DFT results

When Al$_{5}$Ni$_{2}$RhCo$_{2}$ (Amm2, No. 38) is calculated with DFT-PBEsol, the DOS within ~0.2 eV of E$_{F}$ is 0.523 states/eV per atom. We ran rev-vdW-DF2 on GaSeBr$_{7}$ (Pc, No. 7) and found that its theoretical electronic band gap is 1.99 eV. When AlPt$_{5}$Ge (P4/mmm, No. 123) (same cell size and shape as Pt$_{5}$InGe) is calculated with DFT-r2SCAN, the mean distance to the closest neighbouring atom is 2.642 Å and the mean Al-site bond distance (CN = 12) is 2.803 Å. When LaGaO3 (orthorhombic perovskite, Pnma) is measured, the band gap is 4.4 eV. We ran DFT (LDA) on rhombohedral LaGaO3 (R-3c) and found that its theoretical electronic band gap is 3.65 eV. When RuMnGe (P6$_{3}$/mmc, No. 194) is calculated with SevenNet-l3i5 (machine-learned potential), the atomic volume is 13.6 Å³/atom. When Ir$_{4}$FeSr$_{2}$Ge$_{3}$ (P$\bar{4}$m2, No. 115) is calculated with DFT-r2SCAN, the DOS within ~0.2 eV of E$_{F}$ is 0.484 states/eV per atom, the near-E$_{F}$ spin polarization is -28.76 % and the largest on-site spin moment is 3.240 μB. When Cr$_{8}$VTaHf$_{2}$ (P$\bar{4}$m2, No. 115) is calculated with DFT-r2SCAN, the compression modulus is 226 GPa. When In$_{4}$AuPdSr$_{2}$ (Amm2, No. 38) is calculated with DFT-r2SCAN, the atomic volume is 25.2 Å³/atom. When FeZrSb (P6$_{3}$mc, No. 186) is calculated with SevenNet-0 (machine-learned potential), the atomic volume is 18.5 Å³/atom. We ran DFT-PBEsol on Mg5TeSe4 (Immm) and found that its compression modulus is 61 GPa. We ran DFT (LDA) on FeSbO$_{4}$ (I4$_{1}$md, No. 109) (AFM stacking of FM (001) layers) (remark: doubtful: it includes the strain energy of another functional's geometry) and found that its ΔE relative to the FM-initialized calculation is 108.6 meV per Fe atom. When LiYbCu2P2 (P-3m1) is calculated with r2SCAN+rVV10, the atomic volume is 14.6 Å³/atom. When HgSiSe (P3m1, No. 156) (at 3 GPa) is calculated with DFT (LDA), the DOS within ~0.2 eV of E$_{F}$ is 0.298 states/eV per atom and the average band velocity magnitude at E$_{F}$ is 8.762 10⁵ m/s. When Pb5Se5O (C2/m) is calculated with DFT-PBEsol, the DOS within ~0.4 eV of E$_{F}$ is 0.441 states/eV per atom. We ran DFT-r2SCAN on PtCo$_{2}$GeSi$_{2}$ (P4/mmm, No. 123) and found that its theoretical electronic band gap is 0.00 eV. When HfCo4Zn2Ge (P4/mmm) is calculated with DFT-r2SCAN, the c$_{33}$ is 239.4 GPa, the c$_{44}$ is 111.2 GPa, the Poisson's ratio from the Hill-averaged bulk and shear moduli is 0.306, the longitudinal sound speed in the polycrystalline material is 5.422 km s⁻¹, the transverse acoustic velocity v$_{T}$ in polycrystalline form is 2.864 km s⁻¹ and the Θ$_{D}$ (elastic) is 413.4 K.